Simulation summary

Q: What does r²SCAN+rVV10 give for interstitial C in Ag<sub>2</sub>CuSbTe<sub>4</sub> [I-42m]?
A: The binding energy of a single interstitial C atom is -3.54 eV, the V(host + one C atom) − V(host) is -6.3 Å³ and the ΔM<sub>tot</sub> of the cell on adding one C atom is 0.00 μB.

Task: estimate the r²SCAN+rVV10 result for the (331) surface of Sc2IrAg [Fm-3m].
Answer: vacuum work function 3.66 eV

Q: What does band alignment in G0W0 (on r²SCAN's bands) give for the (10-1) surface of K3Ca2SbO6 [C2/m]?
A: The G0W0 ionization potential of the most stable surface is 5.82 eV and the G0W0 electron affinity is 0.36 eV.

Q: What does r²SCAN+U+rVV10 give for Mg<sub>2</sub>NiO<sub>3</sub> [C2/m]?
A: The compression modulus is 185 GPa.

Task: estimate the DFT-r2SCAN result for BiLu<sub>31</sub>O<sub>64</sub> [Cm].
Answer: calculated density 9.45 g/cm^3, E<sub>compound</sub> − E<sub>competing</sub> phases 32 meV per atom and E<sub>coh</sub> per atom 6.44 eV/atom

Q: What does r²SCAN+rVV10 give for AlC<sub>2</sub>Zr<sub>3</sub> [P-3m1]?
A: The compression modulus is 148 GPa.

Q: What does DFT-r2SCAN give for the (110) L21 InNi<sub>2</sub>Zr surface?
A: The non-dissociative NH<sub>3</sub> adsorption energy with the r2SCAN functional is -1.24 eV.

Q: What does DFT-r2SCAN give for Y6Bi17CoO36 [P1]?
A: The modulus of rigidity is 27 GPa and the tensile modulus is 69 GPa.

Q: What does r²SCAN+rVV10 give for epsilon1-Cu<sub>3</sub>Ge [Pmmn]?
A: The modulus of rigidity is 55 GPa and the tensile modulus is 148 GPa.

Task: estimate the r²SCAN+rVV10 result for A15 Mo<sub>3</sub>Sn.
Answer: atomic volume 16.4 Å^3/atom

Task: estimate the r²SCAN+U result for MoO<sub>6</sub>Sc<sub>2</sub> [P4<sub>2</sub>/mnm].
Answer: magnetization M 0.00 μB per atom

Q: What does DFT-r2SCAN give for the (123) GaMn<sub>6</sub>V<sub>5</sub> surface [Immm]?
A: The surface energy per unit area is 2.04 J/m^2.

Task: estimate the r²SCAN+rVV10 result for O<sub>6</sub>Sb<sub>2</sub>W [C2/m].
Answer: formation enthalpy -1.76 eV/atom

Task: estimate the DFT-r2SCAN result for CaO<sub>3</sub>Pb [P-1].
Answer: atomic volume 13.9 Å^3/atom

Q: What does DFT-r2SCAN give for the (001) HfN<sub>4</sub>Zr<sub>4</sub> surface [I4/m]?
A: The non-dissociative H<sub>2</sub>O adsorption energy with the r2SCAN functional is -0.74 eV.

Q: What does DFT-HSE06 give for CaSnSr [Pnma]?
A: The theoretical lowest direct bandgap is 0.67 eV and the theoretical fundamental gap including spin–orbit effects is 0.63 eV.

Q: What does r²SCAN+rVV10 give for AuBiTe [C2/m]?
A: The formation enthalpy is -0.02 eV/atom.

Q: What does r²SCAN+rVV10 give for the (010) Ag<sub>2</sub>S<sub>2</sub>SeSn surface [Imm2]?
A: The vacuum work function is 5.25 eV.

Q: What does r²SCAN, against HSE06's band edges give for Ge on As's site in zinc-blende GaAs [F-43m]?
A: The ionization energy of the deepest defect level, measured from the nearer band edge is 0.12 eV and the dopant acceptor ionisation energy from the valence-band edge is 0.12 eV.

Q: What does DFT-r2SCAN give for Ca2Pt2Al [Fdd2]?
A: The formation enthalpy is -1.06 eV/atom.

Task: estimate the DFT-r2SCAN result for F<sub>32</sub>H<sub>16</sub>N<sub>16</sub>O<sub>48</sub>VXe<sub>15</sub> [Cm].
Answer: calculated density 3.07 g/cm^3, E<sub>compound</sub> − E<sub>competing</sub> phases 158 meV per atom and E<sub>coh</sub> per atom 2.80 eV/atom

Q: What does HSE06+D3 give for BrI<sub>6</sub>Ta<sub>3</sub>Te [Cm]?
A: The formation enthalpy is -0.60 eV/atom.

Task: estimate the diffusion Monte Carlo on cohesion (with LDA's fixed nodes) result for Ca<sub>3</sub>Se<sub>4</sub>Sn [R-3m].
Answer: diffusion Monte Carlo cohesive energy 4.31 eV/atom

Task: estimate the r²SCAN+rVV10 result for the (110) ordered ZnSnSb<sub>0.5</sub>As<sub>1.5</sub> surface [C2] (remark: may be polar).
Answer: surface energy per unit area 0.81 J/m^2

Task: estimate the r²SCAN+rVV10 result for Sc6SiS5 [C2/m].
Answer: elongation of the Wulff polyhedron 1, particle flatness (Wulff model) 1, average surface energy of the equilibrium crystal shape 0.871 J/m^2, nanoparticle formation energy (size 5 nm) -1.806 eV/atom and particle sphericity from the Wulff construction 0.81

Q: What does the study of a defect (r²SCAN, against HSE06's band edges) give for Ga substituting for Si in ordered ZnSiSb<sub>0.5</sub>As<sub>1.5</sub> [C2]?
A: The E<sub>f</sub>(defect) at E<sub>F</sub> = (E<sub>V</sub> + E<sub>C</sub>)/2 for the most favorable chemical potentials is -0.16 eV and the ΔH<sub>f</sub> of the defect at E<sub>F</sub> = E<sub>VBM</sub> + E<sub>g</sub>/2 on its energetically preferred site, in its most favorable growth limit is -0.16 eV.

Task: estimate the DFT-r2SCAN result for Ta<sub>24</sub>TiW<sub>7</sub> [Fmmm].
Answer: compression modulus 220 GPa

Q: What does DFT-HSE06 give for Mg6MnO8 [Fm-3m]?
A: The theoretical electronic band gap is 4.57 eV.

Q: What does DFT-HSE06 give for BeGeSb<sub>2</sub> [I-42d]?
A: The theoretical lowest direct bandgap is 0.93 eV.

Q: What does an optimally tuned hybrid (PBE-based, with a spin-orbit correction) give for La<sub>4</sub>O<sub>13</sub>Si<sub>3</sub>Sr [P6<sub>3</sub>]?
A: The theoretical lowest direct band gap minus fundamental band gap from the optimally tuned hybrid is 0.00 eV.

Q: What does DFT-r2SCAN give for CdGa<sub>4</sub>P<sub>4</sub>S [R3m]?
A: The calculated density is 4.30 g/cm^3, the E<sub>compound</sub> − E<sub>competing</sub> phases is 21 meV per atom and the E<sub>coh</sub> per atom is 3.45 eV/atom.

Task: estimate the DFT-r2SCAN result for Au<sub>3</sub>Nb<sub>2</sub> [I4/mmm].
Answer: formation enthalpy -0.06 eV/atom